{"compound": "MgYAu2Cd2", "space_group": "P-3m1, No. 164", "method": "DFT-LDA", "minimum optical phonon frequency ω_min at the Γ point (imaginary modes negative) [1/cm]": 50.00}
{"compound": "K2AuBr2Cl2", "space_group": "Cmmm", "system": "-0.5% biaxial strain in the (001) plane", "method": "PET-OMAD-S (machine-learned potential)", "energy difference ΔE with respect to the unstrained lattice [meV per atom]": 0.156, "⟨σ∥⟩ (tension positive) [GPa]": -0.166}
{"compound": "3R-CuAlO2", "system": "[0001] axis strained uniaxially by -2%", "method": "r²SCAN", "mean transverse normal strain [%]": 0.499}
{"compound": "BiAlSe3", "space_group": "R3m, No. 160", "method": "r2SCAN+rVV10", "formation enthalpy [eV atom⁻¹]": -0.6}
{"compound": "TiTa2Ge6", "space_group": "C222, No. 21", "method": "SevenNet-0 (machine-learned potential)", "K0 [GPa]": 141}
{"compound": "Zn6S5Se", "space_group": "C2/m, No. 12", "method": "DFT-LDA", "calculated band gap [eV]": 0.0}
{"compound": "ZrTiTa2Mo6", "space_group": "Amm2", "system": "-0.5% biaxial strain in the (001) plane", "method": "GGA-PBEsol", "density of states N(E) averaged over approximately EF ± 0.2 eV [states/eV per atom]": 0.829, "energy difference ΔE with respect to the unstrained lattice [meV per atom]": 0.756, "⟨σ∥⟩ (tension positive) [GPa]": -1.619}
{"compound": "Pd2GaAl2", "space_group": "C2/m, No. 12", "method": "HSE12s", "density of states N(E) averaged over approximately EF ± 0.4 eV [states/eV per atom]": 0.211}